{"compound": "rhombohedral MgTaN₂", "space_group": "R3̄m", "method": "PET-MAD-S 1.6 (machine-learned potential)", "lowest Γ-point phonon frequency excluding acoustic modes (imaginary reported as negative) [1/cm]": 205.0}
{"compound": "monoclinic Ag₆In", "space_group": "C2/m", "system": "at the lattice parameters of Ag₆Al", "method": "MACE-MPA-0 (machine-learned potential)", "lowest Γ-point phonon frequency excluding acoustic modes (imaginary reported as negative) [1/cm]": 73.99}